Simulation summary

CaZnOS in P63mc, (10-10) surface
functional: r²SCAN
surface energy σ: 0.67 J m-2

Cs$_8$N$_{21}$OH(011) slab in Pmm2
functional: r²SCAN
surface energy σ: 0.16 J m-2

Cd$_2$HgTe$_3$(101) slab in Cc
functional: r2SCAN+rVV10
surface energy σ: 0.33 J m-2

HgBeTe2 in P-4m2, (112) surface plane
functional: r2SCAN+rVV10
surface energy σ: 0.33 J m-2

MgW6O12 in R-3, (3-2-12) surface
functional: r²SCAN
surface energy σ: 1.62 J m-2

Ta$_4$SrC$_4$(120) slab in I4/m
functional: GGA-PBEsol
surface energy σ: 2.30 J m-2

TaLiTe$_2$(0001) slab in P6$_3$/mmc
functional: r2SCAN+rVV10
remark: may be polar
surface energy σ: 0.93 J m-2

NiN$_2$O$_6$(01$\bar{2}$) slab in P$\bar{1}$
functional: r2SCAN+U+rVV10
surface energy σ: 0.25 J m-2

Ag2ZnO2 in P41212, (111) surface
functional: r²SCAN
surface energy σ: 0.91 J m-2

NiVB$_3$(131) slab in Cmcm, nonmagnetic calculation
functional: GGA-PBEsol
surface energy σ: 2.30 J m-2

SnHfBa$_2$O$_6$(211) slab in Fm$\bar{3}$m
functional: r²SCAN
surface energy σ: 1.52 J m-2

GaInAg$_2$Te$_2$Se$_2$(110) slab in C2
functional: r2SCAN+rVV10
surface energy σ: 0.39 J m-2

Sn$_2$CdAs$_2$(01$\bar{1}$5) slab in R$\bar{3}$m
functional: r2SCAN+rVV10
surface energy σ: 0.57 J m-2

NiGe2 in P4/mbm, (203) surface, no spin
functional: r²SCAN
surface energy σ: 0.88 J m-2

BeAgNaSiS$_4$(100) slab in I$\bar{4}$
functional: r²SCAN
surface energy σ: 0.42 J m-2

Ga$_3$InSe$_5$(11$\bar{2}$0) slab in P3m1
functional: r2SCAN+rVV10
surface energy σ: 0.63 J m-2